Simulation summary

Calculations on an O atom (bonded to 3 In and 1 Ga; 2.69 Å from the defect) at an O vacancy holding two H (charge +2; as one H on metal and a hydroxyl; the missing O was bonded to 3 In and 1 Ga; nearest metals In at 2.1 Å, Ga at 2.2 Å, In at 2.2 Å, In at 2.5 Å and In at 3.4 Å) in amorphous In-Ga oxide (In:Ga = 3:1) with r2SCAN (remark: such values missed their lab check; a learned potential made the glass) yield a ¹⁷O NMR quadrupolar coupling parameter C_Q of 1.84 MHz and an EFG asymmetry parameter η of 0.20.
Calculations on a surface As atom (bonded to 2 Ga and In, and to F of the adsorbate; 0.6 Å below the adsorbate-free surface's top heavy atom) beside reacted XeF2 (split into Xe (with no bond to the surface), F (on Ga) and F (on As)) on bare In0.5Ga0.5As(110) (coverage 0.69 per nm²) with r2SCAN+rVV10 (remark: the alloy is an ordered stand-in; other products may be lower) yield a smallest bond length d(As–Ga) of 2.48 Å, a longest As–Ga bond length of 2.58 Å, a bond length d(As-In) of 2.65 Å and a surface–adsorbate As–F bond length of 1.78 Å.
Calculations on a Zn atom (bonded to 4 O and 1 H; to 4 O without the defect; 1.88 Å from the defect) at an O vacancy with one H 2.8 Å away (charge -1; as H on metal; the missing O was bonded to 1 Ga and 2 Zn; the metals nearest to the vacant site are Zn at 1.5 Å, Ga at 1.6 Å, Zn at 1.9 Å, Zn at 3.2 Å and Zn at 3.5 Å) in amorphous GaZnO_x (Ga/Zn = 1/5) with r2SCAN (remark: such values missed their lab check; a learned potential made the glass; metals trap two of the electrons, and in HSE06 such forms are almost never as stable as charge +1) yield a ⁶⁷Zn quadrupole coupling C_Q (eQV_zz/h) of -9.9 MHz and an EFG asymmetry parameter η of 0.47.
With r2SCAN, we obtain for C on O's site in α-Al2O3 in R-3c (net spin 0 μB at charge +6 and 1 μB at charge +5, in a metastable form at charge +6) (remark: it has rearranged away from the named sites; one charge is never the lowest (negative U); the same atoms are lower as another defect; an unsure charge correction; such energies were too low in their lab check) an E_em for electron capture at q = +6 (vertical, if radiative) of 4.62 eV and a vertical hole photoionization energy of the defect in charge state +6 of 2.53 eV.
Calculations on the band of the torsion of OH bonded to Mo (one mode per cell) at the reacting site before the step O-MoCl3(OH)* + H2O → O-MoCl2(OH)2* + HCl (earlier: MoCl5 binds at O-H and loses Cl as HCl, then H2O replaces the grafted group's Cl with OH, releasing HCl) on α-cristobalite SiO2(101) with 4.9 single silanols per nm² (1.6 nm² cell) with PBEsol (remark: such values missed their lab check in r2SCAN+rVV10; less sure, as it couples to atoms that were held) yield a harmonic normal-mode frequency of 875 1/cm.
With RPBE + defect scattering theory, we obtain for interstitial C next to a vacancy of Au in Au in Fm-3m a dρ_0/dc (c → 0) of 10.4 μΩ cm per at.%.
Calculations on W4 cluster adsorbed on clean GaN(10-10) (most stable structure located, not reacted with the substrate) with rev-vdW-DF2 (remark: the same calculation in r2SCAN+rVV10 missed its lab check; the intact adatom is only metastable; rests on an intact structure that is metastable against reacting with the surface; the flat form isn't level) yield a cluster binding energy per atom vs. separated adatoms on the surface (positive = bound) of 1.09 eV and an energy required to detach a single atom from the cluster onto the bare surface as an isolated adatom of 1.83 eV.
Calculations on a surface Ta atom (bonded to 10 Ta, and to N of the adsorbate; 0.3 Å above the adsorbate-free surface's top heavy atom; one of 2 alike) beside intact adsorbed SiMe2(NMe2)2 on pristine tantalum (110) substrate (surface concentration Γ = 0.81 nm⁻²) with PBEsol ΔSCF on r2SCAN+rVV10 geometries (remark: its lab check passed, but had no case like this; at best metastable, as a reacted form is lower) yield an E_B(Ta 4f7/2) (E_F = 0, calibrated to one experimental line) of 22.22 eV and a tantalum 4f7/2 core-electron binding energy shift (ΔCEBE) from the same level in the substrate of 0.66 eV.
With PBEsol, we obtain for monolayer CuInP2Se6 with a CuInP2S6-type structure (at -4% biaxial strain, relaxed from a polar start, dipole pointing down) (remark: not checked against measurements; it has no polar well) a lattice constant of 6.112 Å, a separation of the two outermost atomic planes of 3.48 Å, a step in the planar-averaged electrostatic potential, upper vacuum minus lower of -0.001 V and an average in-plane 2D stress (tensile positive) of -3.12 N/m.
Calculations on the gas-phase silylation MoCp2Cl2 + SiH4 → Mo(SiH3)Cp2Cl + HCl with ωB97X-D3(BJ) yield a length of the newly formed Mo–Si bond in the first product of 2.51 Å, a Mayer bond order between the newly bonded Mo and Si atoms in the first product of 0.83, a charge on Mo in the first product from Hirshfeld population analysis of 0.39 e, a H–Cl internuclear separation for the new bond in the second-listed product of 1.28 Å and a Mayer bond order of the new H-Cl bond in the second product of 0.99.
Calculations on P_In near the interface of Al2O3 on InP(001) with In termination (0.4 Å into the InP from interface 1, the upper cation-terminated (001) face of InP against Al2O3, at a site bonded to 3 O + 2 P, Fermi level at the VBM of InP, against black P and tetragonal In) with r2SCAN (remark: one site in one model; a charge may be bound only by the small cell; not checked against measurements) yield a ΔH_f (q = 0) of 2.14 eV.
With LDA, we obtain for perovskite BaTiO3 with 2 La for Ba and 2 Ga for Ti in 8 formula units (one quasi-random cell, stress-free, space group Cm, pseudocubic axes a ≤ b ≤ c) (remark: the same calculation in r2SCAN+rVV10 missed its lab check; the cell is polar, so this may be a frozen ferroelectric's response) a soft-mode frequency (E ∥ a) of 58 1/cm, a soft-mode frequency (E ∥ b) of 99 1/cm, a wavenumber of the soft transverse optical phonon polarised along c of 99 1/cm, a relative contribution of the soft mode to the lattice dielectric constant along a of 0.79, a fraction of the b-axis ionic permittivity due to the soft mode of 0.11 and a proportion of the ionic dielectric response along c arising from the soft phonon of 0.11.